Q: What does GGA-PBE give for a neutral missing Se atom (site 2 of 3) in a sheet of ZrSSe (24-atom supercell)?
A: The thickness between the outermost atoms is 3.455 Å, the average outward relaxation of the first-neighbor shell around the defect is 0.386 Å and the maximum host-atom displacement is 0.391 Å.

Task: estimate the PBE+D3(BJ) result for a nanosheet of Mg4H2O5 [P-3m1, No. 164] (2-layer stack).
Answer: thickness between the outermost atoms 23.25 Å and average layer spacing d_avg 11.92 Å

Task: estimate the GGA-PBEsol result for a neutral missing Te atom (next to 3 Bi) in a sheet of MnBi2Te4 (28-atom supercell).
Answer: thickness between the outermost atoms 10.68 Å, average outward relaxation of the first-neighbor shell around the defect -0.135 Å and maximum host-atom displacement 0.168 Å

Q: What does GGA-PBE give for a neutral missing Sb atom (next to 4 S and 2 Te) in a sheet of Sb4S3Te3 (20-atom supercell)?
A: The thickness between the outermost atoms is 7.060 Å, the average outward relaxation of the first-neighbor shell around the defect is 0.045 Å and the maximum host-atom displacement is 0.689 Å.

Q: What does PBE+D3(BJ) give for a nanosheet of LiPO2H2 [C2/m, No. 12] (2-layer stack)?
A: The thickness between the outermost atoms is 11.22 Å and the average layer spacing d_avg is 6.016 Å.